{"compound": "AlGa₃Eu", "space_group": "I4mm, tetragonal", "system": "+0.8% uniaxial strain parallel to [001]", "method": "DFT-PBE", "lattice parameter along the a axis [angstrom]": 4.421, "lattice constant c [angstrom]": 10.73, "theoretical density [g/cm³]": 6.146, "⟨dNN⟩ [angstrom]": 2.720, "minimum first-shell distance around Al [angstrom]": 2.510, "longest Al–neighbour distance in the first coordination sphere [angstrom]": 2.618}
{"compound": "Nb2VN3", "space_group": "Immm", "system": "at 3 GPa", "method": "DFT-PBEsol", "longest V–neighbour distance in the first coordination sphere [angstrom]": 2.148, "volumetric strain [%]": -0.915}
{"compound": "CrSSe", "space_group": "P2/m, monoclinic", "method": "DFT (LDA)", "remark": "doubtful: it includes the strain energy of another functional's geometry", "ΔHf [eV atom⁻¹]": -0.54}
{"compound": "RuMo₇N₈", "space_group": "P-3m1, trigonal", "system": "-1.5% equibiaxial strain in (0001)", "method": "DFT-PBEsol", "average DOS within approximately ±0.4 eV of the Fermi level [states/eV per atom]": 0.461, "E_strained − E_unstrained [meV per atom]": 10.82, "average of the two in-plane principal stresses (tension taken as positive) [GPa]": -11.61}